With r2SCAN with HSE06 band edges, we obtain for MgB2 in contact with Ga2AsP(001) (remark: this method failed its lab check) an n-type SBH of 0.82 eV and a p-type SBH of 0.98 eV. Calculations on V2AlC in contact with F-terminated diamond(110) with r2SCAN with HSE06 band edges (remark: this method failed its lab check) yield an n-type SBH of 1.24 eV and a p-type SBH of 4.06 eV.